Crystal & Space group & System & Method & Remark & Result \\
\hline
ε-VO(PO₄) & #9 & (010) surface plane & r2SCAN & - & ionization potential (IP) 8.4 eV \\
MnFeAl₄ & #123 & - & r2SCAN & - & elastic shear modulus 91 GPa; elastic modulus 215 GPa \\
PbSb₂Te₄ & #166 & - & vdW-DF-cx & - & mass per unit volume 7.04 g/cc; signed distance to the hull of all other phases (positive above) 6 meV atom⁻¹ \\
ZnAlAsS & #31 & - & r2SCAN & - & elastic shear modulus 40 GPa; elastic modulus 101 GPa \\
Sr₂SbBr & #166 & - & r2SCAN+rVV10 & - & mass per unit volume 4.33 g/cc; signed distance to the hull of all other phases (positive above) 45 meV atom⁻¹; cohesive energy E_c 3.74 eV per atom \\
Ba₂YAlTe₅ & #36 & - & r2SCAN & - & atomic volume 36 Å^3/atom \\
ordered Mg₀.₄Hg₀.₂Zn₀.₄Se & #119 & - & r2SCAN+rVV10 & - & bulk modulus 57 GPa \\
Ba₆CeO₈ & #225 & - & HSE06 & - & net magnetic moment μ 0.0 μB/atom \\
VIrBe₄ & #216 & (100) surface plane & PBEsol & - & WF 4.3 eV \\
GdBiTe₃ & #160 & - & Boltzmann equation in r2SCAN+rVV10 & without scattering by spins & r2SCAN+rVV10 anisotropy ratio (max/min) of the lattice thermal conductivity at 300 K 2.86; lattice thermal conductivity along the least conductive direction at 300 K (BTE, r2SCAN) 0.91 W/m·K; mean κ_lat at T = 300 K obtained by solving the phonon Boltzmann equation with r2SCAN force constants 2.04 W/m·K \\
CaZnF₄ & #88 & - & QSGW with the vertex & - & vertex-corrected QSGW band gap 11.47 eV; E_g^dir (QSGW + vertex) 11.47 eV \\
ZrNbRh₆ & #225 & (111) surface plane & r2SCAN & - & surface energy σ 2.4 J/m2 \\
La2Te & I4/mmm & (101) surface & r2SCAN+rVV10 & - & surface energy σ 0.9 J/m2 \\
Ag₃Sn₂Si₃P₆ & #217 & - & G0W0 from r2SCAN (with r2SCAN's spin-orbit coupling added) & - & computed G0W0+SOC direct band gap 0.60 eV; computed minimum direct gap minus fundamental gap from G0W0 with spin-orbit coupling 0.04 eV \\
InSnTe & #166 & (0001) surface plane & r2SCAN & - & ionization potential (IP) 5.0 eV \\
Tl3BO3 & P63/m & - & r2SCAN+rVV10 & - & elastic shear modulus 14 GPa; elastic modulus 36 GPa \\
LaNiBN & #129 & - & r2SCAN & - & net magnetic moment μ 0.0 μB/atom \\
HfNbC₂ & #166 & - & r2SCAN, intrinsic part, bands filled at 300 K & - & r²SCAN intrinsic SHC for a spin current polarized along its flow direction 80 ħ/e S/cm; spin Hall conductivity σ_SH from the r2SCAN meta-GGA -247 ħ/e S/cm \\
ScPdGe & #189 & - & r2SCAN & - & plasma frequency anisotropy ω_p,mid/ω_p,max along the principal axes 0.65; planar-surface α_s 50 %; visible light transmission (VLT) at 10 nm film thickness 30 %; quasi-static Q_LSPR (−ε_1/ε_2) at 633 nm 0.00; reflectivity at 633 nm 49 %; polarised reflectance contrast ΔR at 633 nm 6 points \\
ZnBeO₂ & #122 & - & full matrix elements in PBEsol, on HSE06's bands & - & mobility of electrons from a full-matrix-element calculation 190 cm²/Vs \\
NiSb2 & Pnnm & - & r2SCAN & - & elastic shear modulus 49 GPa; elastic modulus 125 GPa \\
sulvanite-type Cu₃NbS₄ & - & - & HSE06 & - & computed minimum direct band gap 3.12 eV \\
SrDy2O4 & Pnma & - & r2SCAN0 & - & total (electronic + ionic) dielectric constant 18 \\
AgMoO₂(AsO₄) & #19 & - & r2SCAN & - & elastic shear modulus 25 GPa; elastic modulus 61 GPa \\